Computed values

## monoclinic CsK3Ag2P2 (Pm)
r2SCAN+rVV10 shifted to the HSE06 gap results
calculated optical absorption onset relative to Eg: 0.26 eV
direct absorption onset at α = 10 μm⁻¹: 2.29 eV
absorption coefficient at 589 nm from direct transitions: 3.6 per μm
ideal PCE at 0.5 μm absorber thickness (direct transitions only): 21.4 %

## BaLaAuS3 (Pnma)
r2SCAN+rVV10 shifted to the HSE06 gap results
calculated optical absorption onset relative to Eg: 0.22 eV
direct absorption onset at α = 10 μm⁻¹: 3.25 eV
absorption coefficient at 589 nm from direct transitions: 0.00 per μm
ideal PCE at 0.5 μm absorber thickness (direct transitions only): 8.0 %

## HgCdF6 (R-3)
r2SCAN shifted to the HSE06 gap results
calculated optical absorption onset relative to Eg: 0.01 eV
direct absorption onset at α = 10 μm⁻¹: 2.25 eV
absorption coefficient at 589 nm from direct transitions: 0.00 per μm
ideal PCE at 0.5 μm absorber thickness (direct transitions only): 16.6 %

## rhombohedral Y6RhO12 (R-3)
r2SCAN shifted to the HSE06 gap results
calculated optical absorption onset relative to Eg: 0.03 eV
direct absorption onset at α = 10 μm⁻¹: 1.47 eV
absorption coefficient at 589 nm from direct transitions: 34 per μm
ideal PCE at 0.5 μm absorber thickness (direct transitions only): 31.9 %